dielectric-dependent r2SCAN hybrid on r2SCAN geometries predicts that the undissociated screw dislocation in InP (space group F-43m) (b = 1/2⟨110⟩, line direction ⟨110⟩, lowest-energy core found, periodic dislocation dipole, core separation 20 Å) (remark: not checked against measurements; a split core, whose energy depends on the cell; the lowest core is split in two, so its energy depends on the cell) has a dislocation energy per unit length, including core and elastic contributions of 0.685 eV/Å.